K2TiSb2S6 [C2/m, No. 12]
functional: r2SCAN+rVV10 shifted to the HSE06 gap
refractive index at 589 nm (along a): 1.46
refractive index at 589 nm (along b): 1.46
refractive index at 589 nm (perpendicular to the ab plane): 2.64

GdYO3 [Pnma]
functional: r2SCAN
density: 6.69 g/cm³

Pd2SbTe [P-6m2, No. 187]
functional: r2SCAN
resistivity times mean free path along worst axis: 12.8 ×10⁻¹⁶ Ω m²

Y6GaAs2Se3 [C2/m, No. 12]
functional: r2SCAN
volume: 24.7 Å³ per atom

potassium tetrabromoplatinate(II) [P4/mmm, No. 123]
functional: r2SCAN+rVV10
distance to the next valence band: 0.00 eV

GeN2I2 [C2/m, No. 12]
functional: r2SCAN+rVV10 shifted to the HSE06 gap
refractive index at long wavelengths: 2.36
electronic permittivity: 5.58
refractive index at 589 nm: 2.58
birefringence at long wavelengths: 0.193
birefringence at 589 nm: 0.282
Abbe number: 7.7

Kurrol's salt (sodium metaphosphate) [P21/c, No. 14]
functional: r2SCAN
hole mass (along b): 4.0 m_e
hole mass (at 28° from the normal to the bc plane): 17 m_e

Ti2RhSn [P4/mmm]
functional: r2SCAN
electrons per atom (filled shells, Sn 5p): 3.1
band centre from the Fermi level (filled shells, Sn 5p): -3.56 eV